- zinc-blende GaAs (F-43m), Ga on As's site next to interstitial H, charge -1, Cs symmetry, atom: the defect's H, with 2 Ga as neighbours: r2SCAN (remark: the cell may be too small) bond angle Ga-H-Ga 130 degrees